DFT results

According to r²SCAN+rVV10, C3H5NS2 (P-1, no. 2) has a hole mass (at 16° from [1−11]) of 1.0 m_e, a hole mass (at 10° from [1−1−1]) of 1.1 m_e and a hole mass (at 16° from [110]) of 3.7 m_e.
According to DFT (r2SCAN), Ti13Se24 (P-1) has a mean Bader basin volume (Ti) of 9.7 Å³ and a mean Bader basin volume (Se) of 28.8 Å³.